First-principles data

SiGe (P3m1) by r2SCAN meta-GGA => ΔHf 0.0 eV/atom
NbSiC2 (P3m1) by PET-OMat-S (machine-learned potential) => ΔHf 0.1 eV/atom
LaPdCu4 (R3m) by GGA-PBE (remark: doubtful: it includes the strain energy of another functional's geometry) => ΔHf -0.2 eV/atom
ScLuS3 (R-3c) by GGA-PBE => ΔHf -1.7 eV/atom
Lu4O3Te3 (Cm) by GGA-PBE => ΔHf -2.4 eV/atom
Ga3NAsSb (P3m1) by GGA-PBEsol => ΔHf 0.0 eV/atom
InAl5N6 (P3m1) by MACE-MPA-0+D3(BJ) (machine-learned potential) => ΔHf -1.2 eV/atom
SnMoSe3Te (P3m1) by r²SCAN+rVV10 => ΔHf -0.3 eV/atom
HfSi2C3 (Cmc21) by GGA-PBEsol => ΔHf -0.2 eV/atom
La-Fe-Ni-Ga compound La2FeNiGa4 (Amm2) by PET-OMat-S (machine-learned potential) => ΔHf -0.5 eV/atom
manganese cobalt aluminum silicide (MnCoAlSi) (F-43m) by optB88-vdW => ΔHf -0.4 eV/atom
Ti-Al-Ru compound Ti4Al3Ru (Im-3m) by GGA-PBEsol => ΔHf -0.4 eV/atom
tantalum tungsten oxide (TaWO4) (P-6m2) by rev-vdW-DF2 => ΔHf -2.2 eV/atom
tungsten platinum rhenium sulfide (W2PtReS8) (P3m1) by DFT-LDA (remark: doubtful: it includes the strain energy of another functional's geometry) => ΔHf -0.5 eV/atom
potassium zinc sulfide (K6ZnS4) (P63mc) by GGA-PBEsol => ΔHf -1.1 eV/atom
Ru7Ir3 (P3m1) by r2SCAN meta-GGA (remark: doubtful: it includes the strain energy of another functional's geometry) => ΔHf 0.0 eV/atom